Calculations on a (010)-oriented film of Au4AgSn (thickness t ≈ 13 Å (ordered-cell indices), Pd substitution at the outermost Au sites) with PBEsol yield a work function of 4.65 eV. Calculations on the (010) surface of Ta2WMo2 (space group Fmm2) (9.1 Å film) with MS0 yield a work function of 4.67 eV. With PBEsol, we obtain for the (001) Zr3Sn surface (space group Cmcm) (5.1 Å thick film) a work function of 4.06 eV. With PBEsol, we obtain for the (0001) ZrCu3 surface (space group P63/mmc) (6.3 Å thick film) a work function of 4.27 eV. With TM, we obtain for the (110) surface of Ag2SbTe2Se (space group Cmc21) (12.4 Å film) a work function of 5.09 eV. Calculations on a (10-10)-oriented film of V2W (film thickness ~11 Å, {211}-oriented with respect to the parent cubic axes, Nb in place of the outermost V) with r2SCAN yield a work function of 3.51 eV. Calculations on the (100) IrBiSb surface (space group P21/c) (18.3 Å thick film) with r2SCAN (remark: doubtful) yield a work function of 4.55 eV. Calculations on the (100) La2AgCu surface (space group Pmn21) (7.0 Å thick film) with r2SCAN yield a work function of 3.06 eV.